Computed values

[r2SCAN] AgMg5 intermetallic (P-62m): density = 3.082 g/cm³, mean distance to the nearest neighbour = 3.021 Å, lattice constant a = 5.371 Å, lattice constant c = 4.948 Å, mean distance from Mg to its 12 nearest neighbours = 3.082 Å